Computed values

Within DFT (r2SCAN), Co2YAs2 in I4/mmm is found to have a single-crystal elastic constant C13 of 92.34 GPa, a single-crystal elastic constant C33 of 196.6 GPa, a single-crystal elastic constant C44 of 79.04 GPa, a maximum local spin moment of 0.932 Bohr magnetons, an orbital magnetic moment of the most magnetic element of 0.040 Bohr magnetons and a polycrystalline Poisson's ratio ν (Hill average) of 0.267.

Within DFT (r2SCAN), PtCu2 in P-3m1 is found to have a single-crystal elastic constant C13 of 129.9 GPa, a single-crystal elastic constant C33 of 300.1 GPa, a single-crystal elastic constant C44 of 52.33 GPa, a polycrystalline Poisson's ratio ν (Hill average) of 0.339, a longitudinal wave speed c_L in a polycrystal of 4.600 km/s and a polycrystalline shear wave velocity of 2.270 km/s.

Within DFT-PBEsol, Ni3Pt4Pd in I4/mmm is found to have a single-crystal elastic constant C13 of 197.2 GPa, a single-crystal elastic constant C33 of 306.7 GPa, a single-crystal elastic constant C44 of 123.2 GPa, a maximum local spin moment of 0.728 Bohr magnetons, a polycrystalline Poisson's ratio ν (Hill average) of 0.329 and a longitudinal wave speed c_L in a polycrystal of 4.748 km/s.

Al2CdZr in P4/mmm (lattice parameters set to ZrGaAl2 values) was studied in DFT (r2SCAN), where its single-crystal elastic constant C13 equals 77.75 GPa, its single-crystal elastic constant C33 equals 239.4 GPa, its single-crystal elastic constant C44 equals 85.61 GPa, its polycrystalline Poisson's ratio ν (Hill average) equals 0.243, its longitudinal wave speed c_L in a polycrystal equals 6.469 km/s and its polycrystalline shear wave velocity equals 3.768 km/s.

Within DFT-PBEsol, Be2Cd2SSe3 in P3m1 is found to have a single-crystal elastic constant C13 of 41.98 GPa, a single-crystal elastic constant C33 of 150.0 GPa, a single-crystal elastic constant C44 of 16.12 GPa, a polycrystalline Poisson's ratio ν (Hill average) of 0.338, a longitudinal wave speed c_L in a polycrystal of 4.337 km/s and a polycrystalline shear wave velocity of 2.147 km/s.

ZnCo2Lu3 in P4/mmm (lattice parameters set to Y3Co2Zn values) was studied in DFT (r2SCAN), where its single-crystal elastic constant C13 equals 30.28 GPa, its single-crystal elastic constant C33 equals 85.64 GPa, its single-crystal elastic constant C44 equals 42.03 GPa, its maximum local spin moment equals 1.460 Bohr magnetons, its polycrystalline Poisson's ratio ν (Hill average) equals 0.197 and its longitudinal wave speed c_L in a polycrystal equals 3.353 km/s.

Within hybrid DFT (HSE06), Gd2Pt5Si2 in P4/mmm is found to have a single-crystal elastic constant C13 of 142.7 GPa, a single-crystal elastic constant C33 of 255.1 GPa, a single-crystal elastic constant C44 of 90.79 GPa, a maximum local spin moment of 7.101 Bohr magnetons, a polycrystalline Poisson's ratio ν (Hill average) of 0.340 and a longitudinal wave speed c_L in a polycrystal of 4.071 km/s.

Rh2MoMn in P4/mmm was studied in DFT-PBEsol (remark: not the ground state), where its single-crystal elastic constant C13 equals 180.2 GPa, its single-crystal elastic constant C33 equals 374.6 GPa, its single-crystal elastic constant C44 equals 151.6 GPa, its maximum local spin moment equals 3.152 Bohr magnetons, its polycrystalline Poisson's ratio ν (Hill average) equals 0.265 and its longitudinal wave speed c_L in a polycrystal equals 5.820 km/s.

Within DFT-PBEsol, Bi2Sb4O8BrCl in I4/mmm (lattice parameters set to In2Sb4O8BrCl values) is found to have a single-crystal elastic constant C13 of 65.84 GPa, a single-crystal elastic constant C33 of 141.0 GPa, a single-crystal elastic constant C44 of 47.92 GPa, a polycrystalline Poisson's ratio ν (Hill average) of 0.302, a longitudinal wave speed c_L in a polycrystal of 4.842 km/s and a polycrystalline shear wave velocity of 2.580 km/s.

GaRuCr in P3m1 was studied in DFT (r2SCAN), where its single-crystal elastic constant C13 equals 106.3 GPa, its single-crystal elastic constant C33 equals 304.3 GPa, its single-crystal elastic constant C44 equals 89.44 GPa, its maximum local spin moment equals 3.140 Bohr magnetons, its polycrystalline Poisson's ratio ν (Hill average) equals 0.281 and its longitudinal wave speed c_L in a polycrystal equals 5.786 km/s.

PtVSe2Te2 in P-3m1 was studied in rVV10, where its single-crystal elastic constant C13 equals 29.90 GPa, its single-crystal elastic constant C33 equals 44.27 GPa, its single-crystal elastic constant C44 equals 20.52 GPa, its maximum local spin moment equals 1.477 Bohr magnetons and its polycrystalline Poisson's ratio ν (Hill average) equals 0.322.

Zn4CdSSe4 in I-4m2 was studied in DFT-PBEsol, where its single-crystal elastic constant C13 equals 54.29 GPa, its single-crystal elastic constant C33 equals 87.75 GPa, its single-crystal elastic constant C44 equals 33.73 GPa, its polycrystalline Poisson's ratio ν (Hill average) equals 0.326, its longitudinal wave speed c_L in a polycrystal equals 4.334 km/s and its polycrystalline shear wave velocity equals 2.202 km/s.

Within DFT-PBEsol, VGeO4 in I-4 is found to have a single-crystal elastic constant C13 of 13.90 GPa, a single-crystal elastic constant C33 of 47.46 GPa, a single-crystal elastic constant C44 of 7.49 GPa, a maximum local spin moment of 0.739 Bohr magnetons, a polycrystalline Poisson's ratio ν (Hill average) of 0.240 and a longitudinal wave speed c_L in a polycrystal of 3.300 km/s.

Within DFT (r2SCAN), L10 IrNb is found to have a single-crystal elastic constant C13 of 206.7 GPa, a single-crystal elastic constant C33 of 464.5 GPa, a single-crystal elastic constant C44 of 137.1 GPa, a polycrystalline Poisson's ratio ν (Hill average) of 0.326, a longitudinal wave speed c_L in a polycrystal of 5.320 km/s and a polycrystalline shear wave velocity of 2.704 km/s.

Within DFT (LDA), MgK2Cl2I2 in I4/mmm is found to have a single-crystal elastic constant C13 of 11.31 GPa, a single-crystal elastic constant C33 of 40.75 GPa, a single-crystal elastic constant C44 of 6.78 GPa, a median of the optical transition energies of 7.684 eV, a polycrystalline Poisson's ratio ν (Hill average) of 0.290 and a longitudinal wave speed c_L in a polycrystal of 3.413 km/s.

Within DFT-PBEsol, Ba4SbTe2Cl in I4/mmm is found to have a single-crystal elastic constant C13 of 7.92 GPa, a single-crystal elastic constant C33 of 60.48 GPa, a single-crystal elastic constant C44 of 10.41 GPa, a polycrystalline Poisson's ratio ν (Hill average) of 0.256, a longitudinal wave speed c_L in a polycrystal of 3.221 km/s and a polycrystalline shear wave velocity of 1.844 km/s.

Sr2MgS3 in P-3m1 was studied in DFT-PBEsol, where its single-crystal elastic constant C13 equals 39.63 GPa, its single-crystal elastic constant C33 equals 103.6 GPa, its single-crystal elastic constant C44 equals 41.63 GPa, its polycrystalline Poisson's ratio ν (Hill average) equals 0.263, its longitudinal wave speed c_L in a polycrystal equals 5.457 km/s and its polycrystalline shear wave velocity equals 3.094 km/s.

potassium lanthanum sulfide in R-3m was studied in DFT (r2SCAN), where its single-crystal elastic constant C13 equals 22.45 GPa, its single-crystal elastic constant C33 equals 56.48 GPa, its single-crystal elastic constant C44 equals 22.64 GPa, its polycrystalline Poisson's ratio ν (Hill average) equals 0.246, its longitudinal wave speed c_L in a polycrystal equals 4.600 km/s and its polycrystalline shear wave velocity equals 2.671 km/s.

Within DFT-PBEsol, ZnCd2MgS4 in P-42m is found to have a single-crystal elastic constant C13 of 56.70 GPa, a single-crystal elastic constant C33 of 78.99 GPa, a single-crystal elastic constant C44 of 30.53 GPa, a polycrystalline Poisson's ratio ν (Hill average) of 0.354, a longitudinal wave speed c_L in a polycrystal of 4.782 km/s and a polycrystalline shear wave velocity of 2.270 km/s.

Co4WTa5 in P4/mmm (lattice parameters set to Ta5WMo4 values) was studied in DFT-PBEsol, where its single-crystal elastic constant C13 equals 97.49 GPa, its single-crystal elastic constant C33 equals 201.6 GPa, its single-crystal elastic constant C44 equals 38.23 GPa, its maximum local spin moment equals 1.546 Bohr magnetons, its polycrystalline Poisson's ratio ν (Hill average) equals 0.349 and its longitudinal wave speed c_L in a polycrystal equals 3.867 km/s.

Within DFT (r2SCAN), Zn2SbNi3O8 in R-3m (remark: not the ground state) is found to have a single-crystal elastic constant C13 of 117.7 GPa, a single-crystal elastic constant C33 of 318.3 GPa, a single-crystal elastic constant C44 of 69.02 GPa, a maximum local spin moment of 1.447 Bohr magnetons, a polycrystalline Poisson's ratio ν (Hill average) of 0.328 and a longitudinal wave speed c_L in a polycrystal of 6.609 km/s.

Lu6TeO12 in R-3 was studied in DFT-PBEsol, where its single-crystal elastic constant C13 equals 99.83 GPa, its single-crystal elastic constant C33 equals 274.1 GPa, its single-crystal elastic constant C44 equals 83.92 GPa, its polycrystalline Poisson's ratio ν (Hill average) equals 0.295, its longitudinal wave speed c_L in a polycrystal equals 5.288 km/s and its polycrystalline shear wave velocity equals 2.853 km/s.

Within DFT (r2SCAN), MgRaSbH in P3m1 (lattice parameters set to RaMgAsH values) is found to have a single-crystal elastic constant C13 of 38.81 GPa, a single-crystal elastic constant C33 of 64.95 GPa, a single-crystal elastic constant C44 of 37.93 GPa, a polycrystalline Poisson's ratio ν (Hill average) of 0.280, a longitudinal wave speed c_L in a polycrystal of 3.961 km/s and a polycrystalline shear wave velocity of 2.189 km/s.

AuTa in P4/mmm was studied in DFT-PBEsol, where its single-crystal elastic constant C13 equals 181.7 GPa, its single-crystal elastic constant C33 equals 315.4 GPa, its single-crystal elastic constant C44 equals 131.6 GPa, its polycrystalline Poisson's ratio ν (Hill average) equals 0.331, its longitudinal wave speed c_L in a polycrystal equals 4.221 km/s and its polycrystalline shear wave velocity equals 2.123 km/s.

Within r2SCAN+D3(BJ), cadmium telluride in R-3m is found to have a single-crystal elastic constant C13 of 9.97 GPa, a single-crystal elastic constant C33 of 25.28 GPa, a single-crystal elastic constant C44 of 9.05 GPa and a polycrystalline Poisson's ratio ν (Hill average) of 0.276. In the lab, CdTe (F-43m) shows a Poisson's ratio of 0.4.

Au3Ni12Co in P4/mmm (lattice parameters set to CoNi12Cu3 values) was studied in DFT (r2SCAN), where its single-crystal elastic constant C13 equals 288.4 GPa, its single-crystal elastic constant C33 equals 434.3 GPa, its single-crystal elastic constant C44 equals 164.1 GPa, its maximum local spin moment equals 2.030 Bohr magnetons, its polycrystalline Poisson's ratio ν (Hill average) equals 0.342 and its longitudinal wave speed c_L in a polycrystal equals 6.125 km/s.

Cd4SSe2Te in I-42m was studied in DFT (r2SCAN), where its single-crystal elastic constant C13 equals 44.91 GPa, its single-crystal elastic constant C33 equals 61.89 GPa, its single-crystal elastic constant C44 equals 22.79 GPa, its polycrystalline Poisson's ratio ν (Hill average) equals 0.362, its longitudinal wave speed c_L in a polycrystal equals 3.629 km/s and its polycrystalline shear wave velocity equals 1.687 km/s.

Within DFT-PBEsol, InPd2Hf in P4/mmm is found to have a single-crystal elastic constant C13 of 105.2 GPa, a single-crystal elastic constant C33 of 165.7 GPa, a single-crystal elastic constant C44 of 35.51 GPa, a polycrystalline Poisson's ratio ν (Hill average) of 0.369, a longitudinal wave speed c_L in a polycrystal of 3.941 km/s and a polycrystalline shear wave velocity of 1.797 km/s.

GaIrCr in P3m1 was studied in hybrid DFT (HSE06), where its single-crystal elastic constant C13 equals 92.78 GPa, its single-crystal elastic constant C33 equals 322.5 GPa, its single-crystal elastic constant C44 equals 74.99 GPa, its maximum local spin moment equals 3.571 Bohr magnetons, its polycrystalline Poisson's ratio ν (Hill average) equals 0.333 and its longitudinal wave speed c_L in a polycrystal equals 4.731 km/s.

Within DFT (r2SCAN), δ-AuSn in P63/mmc is found to have a single-crystal elastic constant C13 of 62.37 GPa, a single-crystal elastic constant C33 of 158.4 GPa, a single-crystal elastic constant C44 of 25.26 GPa, a polycrystalline Poisson's ratio ν (Hill average) of 0.379, a longitudinal wave speed c_L in a polycrystal of 3.209 km/s and a polycrystalline shear wave velocity of 1.419 km/s. As measured, it has a Poisson's ratio of 0.3 (δ, polycrystal, resonance).

Within DFT (r2SCAN), Al3Cr4Hf in P4/mmm is found to have a single-crystal elastic constant C13 of 87.10 GPa, a single-crystal elastic constant C33 of 217.8 GPa, a single-crystal elastic constant C44 of 125.6 GPa, a maximum local spin moment of 2.886 Bohr magnetons, a polycrystalline Poisson's ratio ν (Hill average) of 0.200 and a longitudinal wave speed c_L in a polycrystal of 6.228 km/s.

Within DFT-PBEsol, Sr2BiI in R-3m is found to have a single-crystal elastic constant C13 of 15.21 GPa, a single-crystal elastic constant C33 of 29.27 GPa, a single-crystal elastic constant C44 of 14.84 GPa, a polycrystalline Poisson's ratio ν (Hill average) of 0.255, a longitudinal wave speed c_L in a polycrystal of 2.751 km/s and a polycrystalline shear wave velocity of 1.577 km/s.